First-principles data

According to Stillinger-Weber (force field), ordered Cd₀.₅Hg₀.₅Te (space group P3m1, No. 156) (-2% biaxial strain in the (0001) plane) has a strain energy of 6.457 meV per atom and a mean in-plane normal stress in the tension-positive convention of -1.566 GPa.

At the rev-vdW-DF2 level, ordered GeS₀.₅Se₀.₅ (space group Pmc2₁, No. 26) (+1.5% biaxial strain in the (001) plane) shows a strain energy of 2.680 meV per atom and a mean in-plane normal stress in the tension-positive convention of 1.344 GPa.

According to WC, ordered CdS₀.₂₅Se₀.₂₅Te₀.₅ (space group P3m1, No. 156) (+1.5% biaxial strain in the (0001) plane) has a strain energy of 1.991 meV per atom and a mean in-plane normal stress in the tension-positive convention of 1.058 GPa.

According to MACE-MPA-0 (machine-learned potential), zinc metastannate (space group R32, No. 155) (-1% biaxial strain in the (0001) plane) has a strain energy of 2.270 meV per atom and a mean in-plane normal stress in the tension-positive convention of -3.102 GPa.

According to DFT (PBEsol), KYF4 (space group R-3m) (-2.4% uniaxial strain along [11-20]) has a strain energy of 2.722 meV per atom and a uniaxial tensile stress (negative in compression) of -2.078 GPa.

At the DFT (r2SCAN) level, LaYTa2O8 (space group C2) (-0.75% biaxial strain in the (001) plane) shows a strain energy of 0.926 meV per atom and a mean in-plane normal stress in the tension-positive convention of -1.584 GPa.

According to PET-OMat-S (machine-learned potential), Ru5Si3 (space group Pbam) (-2.4% uniaxial strain along [001]) has a strain energy of 6.573 meV per atom and a uniaxial tensile stress (negative in compression) of -6.598 GPa.

At the DFT (PBE) level, lanthanum tantalate (space group Cmc2₁, No. 36) (-3.6% biaxial strain in the (001) plane, other dimensions held) shows a strain energy of 39.69 meV per atom and a mean in-plane normal stress in the tension-positive convention of -13.19 GPa.

At the SevenNet-0 (machine-learned potential) level, O8 Ti3 V1 (space group C2/m, No. 12) (+1.5% uniaxial strain along [010]) shows a strain energy of 1.485 meV per atom and a uniaxial tensile stress (negative in compression) of 2.941 GPa.

According to PET-OMat-S (machine-learned potential), Mo2 Nb1 W1 (space group Cmm2, No. 35) (+1.5% uniaxial strain along [100]) has a strain energy of 3.582 meV per atom and a uniaxial tensile stress (negative in compression) of 4.622 GPa.

According to SevenNet-0 (machine-learned potential), Li2 Mg1 (space group Fd3̄m, No. 227) (+1% biaxial strain in the (001) plane) has a strain energy of 0.452 meV per atom and a mean in-plane normal stress in the tension-positive convention of 0.366 GPa.

According to PBE+D3(BJ), ordered W₀.₅Mo₀.₅S₁.₅Se₀.₅ (space group P3m1, No. 156) (-1.5% biaxial strain in the (0001) plane) has a strain energy of 7.443 meV per atom and a mean in-plane normal stress in the tension-positive convention of -4.383 GPa.